Calculated properties

Compound, Space group, Functional, Remark, Result
MgY2Zn, P4/mmm, MACE-MPA-0 (machine-learned potential), -, shear modulus (Hill average) 25.02 GPa; Young's modulus (Hill average) 63.51 GPa; elastic constant C11 71.67 GPa; elastic constant C12 33.41 GPa; elastic constant C13 38.50 GPa; elastic constant C33 52.15 GPa
HgIn4As4Se, R3m, PET-MAD-S 1.6 (machine-learned potential), -, shear modulus (Hill average) 21.20 GPa; Young's modulus (Hill average) 56.21 GPa; elastic constant C11 86.51 GPa; elastic constant C12 37.98 GPa; elastic constant C13 34.69 GPa; elastic constant C33 95.90 GPa
orthorhombic AlAuS2, "Ibam, no. 72", PET-OMat-S+D3(BJ) (machine-learned potential), -, shear modulus (Hill average) 16.92 GPa; Young's modulus (Hill average) 43.14 GPa; energy relative to the R-3m structure 61.34 meV/atom; Poisson's ratio (Hill average) 0.275
tetragonal Br2I2LaO4Y3, "I4mm, no. 107", SevenNet-l3i5+D3(BJ) (machine-learned potential), -, shear modulus (Hill average) 18.79 GPa; Young's modulus (Hill average) 45.69 GPa; highest zone-centre vibration of the computed cell 568.4 cm⁻¹; energy of mixing from Y2O2BrI and La2O2BrI in the P4mm structure 7.783 meV/atom; Poisson's ratio (Hill average) 0.216
cubic GaNb6Rh, "Pm-3, no. 200", PET-OMat-S (machine-learned potential), -, shear modulus (Hill average) 65.13 GPa; Young's modulus (Hill average) 173.0 GPa; elastic constant C11 296.6 GPa; elastic constant C12 103.7 GPa; elastic constant C44 49.84 GPa; Poisson's ratio (Hill average) 0.328
tetragonal ordered MgS0.25Se0.5Te0.25, "P-4m2, no. 115", DFT-LDA, -, shear modulus (Hill average) 14.69 GPa; Young's modulus (Hill average) 40.11 GPa; elastic constant C11 76.50 GPa; elastic constant C12 32.25 GPa; elastic constant C13 44.40 GPa
tetragonal CuHfNbTi, "P4mm, no. 99", SevenNet-l3i5 (machine-learned potential), doubtful: it relaxed to a cell whose proportions differ from the given one's by over 8%, shear modulus (Hill average) 30.75 GPa; Young's modulus (Hill average) 85.59 GPa; elastic constant C11 171.7 GPa; elastic constant C12 109.0 GPa; elastic constant C13 120.8 GPa; elastic constant C33 142.0 GPa
orthorhombic Al2Ir, "Immm, no. 71", MACE-MPA-0 (machine-learned potential), -, shear modulus (Hill average) 92.63 GPa; Young's modulus (Hill average) 240.0 GPa; Poisson's ratio (Hill average) 0.295; longitudinal speed of sound in a polycrystal 5.763 km/s; transverse speed of sound in a polycrystal 3.106 km/s; elastic Debye temperature 426.4 K
trigonal GaPSr, "P3m1, no. 156", PET-OMAD-S (machine-learned potential), -, shear modulus (Hill average) 26.29 GPa; Young's modulus (Hill average) 66.26 GPa; elastic constant C11 84.77 GPa; elastic constant C12 26.77 GPa; elastic constant C13 32.58 GPa; elastic constant C33 63.27 GPa
RbNaLiAs, R3m, PET-OMat-S (machine-learned potential), -, shear modulus (Hill average) 7.29 GPa; Young's modulus (Hill average) 18.64 GPa; elastic constant C11 37.76 GPa; elastic constant C12 9.15 GPa; elastic constant C13 5.13 GPa; elastic constant C33 19.69 GPa
rock-salt SeSr, "Fm-3m, no. 225", GGA-PBEsol, -, shear modulus (Hill average) 29.28 GPa; Young's modulus (Hill average) 72.34 GPa; elastic constant C11 107.0 GPa; elastic constant C12 14.83 GPa; elastic constant C44 21.42 GPa; Poisson's ratio (Hill average) 0.235
InAu5Al, P4/mmm, PET-OMat-S (machine-learned potential), -, shear modulus (Hill average) 17.31 GPa; Young's modulus (Hill average) 49.24 GPa; elastic constant C11 132.1 GPa; elastic constant C12 82.27 GPa; elastic constant C13 95.49 GPa; elastic constant C33 144.5 GPa
A15 AlMo3, "Pm-3n, no. 223", PET-OMAD-S (machine-learned potential), -, shear modulus (Hill average) 133.3 GPa; Young's modulus (Hill average) 334.5 GPa; elastic constant C11 454.6 GPa; elastic constant C12 113.6 GPa; elastic constant C44 113.0 GPa; highest zone-centre vibration of the computed cell 350.5 cm⁻¹
rhombohedral ordered Sn0.7Si0.3, "R3m, no. 160", PET-OMAD-S (machine-learned potential), -, shear modulus (Hill average) 19.93 GPa; Young's modulus (Hill average) 52.62 GPa; elastic constant C11 79.37 GPa; elastic constant C12 34.49 GPa; elastic constant C13 30.76 GPa; elastic constant C33 88.66 GPa
rhombohedral ordered In0.4Ga0.2Al0.4As, "R3m, no. 160", PET-MAD-S 1.6 (machine-learned potential), -, shear modulus (Hill average) 32.71 GPa; Young's modulus (Hill average) 83.32 GPa; elastic constant C11 109.4 GPa; elastic constant C12 39.36 GPa; elastic constant C13 32.98 GPa; elastic constant C33 123.2 GPa
orthorhombic ordered Ba0.5Sr0.25Ca0.25, "Pmmm, no. 47", PET-MAD-S 1.6 (machine-learned potential), -, shear modulus (Hill average) 6.56 GPa; Young's modulus (Hill average) 16.62 GPa; Poisson's ratio (Hill average) 0.268; longitudinal speed of sound in a polycrystal 2.619 km/s; transverse speed of sound in a polycrystal 1.476 km/s; elastic Debye temperature 128.1 K
tetragonal Ag2GaTi3, "P4/mmm, no. 123", PET-OMAD-S (machine-learned potential), -, shear modulus (Hill average) 41.42 GPa; Young's modulus (Hill average) 111.2 GPa; elastic constant C11 150.8 GPa; elastic constant C12 96.93 GPa; elastic constant C13 99.04 GPa; elastic constant C33 171.1 GPa
tetragonal AgAl7, "P4/mmm, no. 123", PET-OMat-S (machine-learned potential), -, shear modulus (Hill average) 17.72 GPa; Young's modulus (Hill average) 49.41 GPa; elastic constant C11 104.0 GPa; elastic constant C12 61.99 GPa; elastic constant C13 65.18 GPa; elastic constant C33 107.8 GPa
tetragonal BaHfMgSe4, "P4/nbm, no. 125", PET-OMAD-S+D3(BJ) (machine-learned potential), -, shear modulus (Hill average) 11.18 GPa; Young's modulus (Hill average) 29.64 GPa; elastic constant C11 56.09 GPa; elastic constant C12 8.48 GPa; elastic constant C13 13.42 GPa; elastic constant C33 75.43 GPa
tetragonal AsBi2GaIn2, "I-4m2, no. 119", PET-MAD-S 1.6 (machine-learned potential), -, shear modulus (Hill average) 21.58 GPa; Young's modulus (Hill average) 55.45 GPa; elastic constant C11 74.14 GPa; elastic constant C12 20.49 GPa; elastic constant C13 33.96 GPa; elastic constant C33 61.15 GPa
monoclinic BeCuGaS3, "Cm, no. 8", SevenNet-0+D3(BJ) (machine-learned potential), -, shear modulus (Hill average) 35.11 GPa; Young's modulus (Hill average) 91.85 GPa; Poisson's ratio (Hill average) 0.308; longitudinal speed of sound in a polycrystal 5.672 km/s; transverse speed of sound in a polycrystal 2.987 km/s; elastic Debye temperature 388.5 K
monoclinic ordered HgS0.25Te0.25Se0.5, "Cm, no. 8", Stillinger-Weber (force field), -, shear modulus (Hill average) 18.02 GPa; Young's modulus (Hill average) 48.46 GPa; highest zone-centre vibration of the computed cell 325.6 cm⁻¹; energy of mixing from Hg4SSe3 and Hg4STe3 in the Cm structure 7.041 meV/atom; Poisson's ratio (Hill average) 0.344; longitudinal speed of sound in a polycrystal 3.058 km/s
tetragonal S2Si, -, r²SCAN, -, shear modulus (Hill average) 22.14 GPa; Young's modulus (Hill average) 53.45 GPa; elastic constant C11 59.80 GPa; elastic constant C12 -2.35 GPa; elastic constant C13 29.65 GPa; elastic constant C33 55.79 GPa
YbWF6, Fm-3m, GGA-PBEsol, -, shear modulus (Hill average) 25.92 GPa; Young's modulus (Hill average) 69.46 GPa; elastic constant C11 197.8 GPa; elastic constant C12 9.38 GPa; elastic constant C44 6.45 GPa; Poisson's ratio (Hill average) 0.340